Calculated properties

amorphous SiO2 with 4.1 OH per nm², (cyclopentadienyl)tris(dimethylamido)hafnium adsorbed on a full inhibitor layer of butyl(dimethylamino)dimethylsilane (bound by SiMe2(nBu)(NMe2) + H* → SiC6H15* + C2H7N; 2.1 per nm²), less one molecule per cell,, 1.45 nm² cell by transition-state theory on ωB97M-V//r2SCAN+rVV10 (remark: not checked against measurements; one patch of a glass that a learned potential made; the slab has a lower form; with estimated vibrations) -> E_a(molecular desorption, 250 °C) in the Arrhenius rate law 0.97 eV, log10 of the rate constant for non-dissociative desorption in s⁻¹ at 150 °C 7.5, log10 of the rate constant for non-dissociative desorption in s⁻¹ at 250 °C 9.8, log10 of the rate constant for non-dissociative desorption in s⁻¹ at 350 °C 11.2
a-Si3N4 with 4.3 NH2/nm² and 4.3 NH/nm², tetrakis(dimethylamido)hafnium adsorbed on a full inhibitor layer of acetic acid (bound by AcOH + NH2* → C2H3O2* + NH3; 4.3 per nm²), less one molecule per cell,, 1.16 nm² supercell by transition-state theory on optB88-vdW//r2SCAN+rVV10 (remark: not checked against measurements; one patch of a glass that a learned potential made; the slab has a lower form; with estimated vibrations) -> E_a(molecular desorption, 250 °C) in the Arrhenius rate law 1.25 eV, log10 of the rate constant for non-dissociative desorption in s⁻¹ at 150 °C 6.9, log10 of the rate constant for non-dissociative desorption in s⁻¹ at 250 °C 9.8, log10 of the rate constant for non-dissociative desorption in s⁻¹ at 350 °C 11.7
bare Ru(0001) slab, (ethylcyclopentadienyl)(pyrrolyl)ruthenium adsorbed on a full inhibitor layer of aniline (bound by aniline → C6H6N* + ½ H2; 1.9 per nm²), 1.57 nm² supercell by transition-state theory on rev-vdW-DF2//r2SCAN+rVV10 (remark: not checked against measurements; the inhibitors move aside, over an unknown barrier; with estimated vibrations) -> E_a(molecular desorption, 250 °C) in the Arrhenius rate law 1.65 eV, log10 of the rate constant for non-dissociative desorption in s⁻¹ at 150 °C -1.2, log10 of the rate constant for non-dissociative desorption in s⁻¹ at 250 °C 2.5, log10 of the rate constant for non-dissociative desorption in s⁻¹ at 350 °C 5.1
amorphous Al2O3 surface bearing 7.2 OH groups per nm², Mo(CO)6 adsorbed on a full inhibitor layer of acetic acid (bound by AcOH + OH* → C2H3O2* + H2O; 5.4 per nm²), less one molecule per cell,, 1.11 nm² supercell by transition-state theory on HSE06-D3(BJ)//r2SCAN+rVV10 (remark: not checked against measurements; one patch of a glass that a learned potential made; the reference layer relaxed to a lower form; the slab has a lower form; with estimated vibrations) -> E_a(molecular desorption, 250 °C) in the Arrhenius rate law 0.63 eV, log10 of the rate constant for non-dissociative desorption in s⁻¹ at 150 °C 8.9, log10 of the rate constant for non-dissociative desorption in s⁻¹ at 250 °C 10.4, log10 of the rate constant for non-dissociative desorption in s⁻¹ at 350 °C 11.3
bare W(110), HfCl4 adsorbed on a full inhibitor layer of diethyl sulfide (bound by Et2S → C2H5S* + C2H5*; 2.7 per nm²), 1.48 nm² cell by transition-state theory on r2SCAN+rVV10 (remark: not checked against measurements; with estimated vibrations) -> E_a(molecular desorption, 250 °C) in the Arrhenius rate law 0.40 eV, log10 of the pre-exponential factor for molecular desorption in s⁻¹ at 250 °C 16.5, log10 of the rate constant for non-dissociative desorption in s⁻¹ at 150 °C 11.7, log10 of the rate constant for non-dissociative desorption in s⁻¹ at 250 °C 12.6